[ωB97M-V/SMD//B3LYP-D4] intermediate in the aqueous cleavage of the Ge-S bond of Ge(OH)3-SGeH3 (a cluster model of sulfur-passivated germanium) by H3PO4, 3 further explicit waters, etchant at 1 mol/L, associative path; at this point: adduct: Wiberg bond index of the Ge–S bond to the leaving group = 0.95, partial charge on the central Ge from IAO population analysis = 1.48 e, leaving-sulfur IAO charge = -0.46 e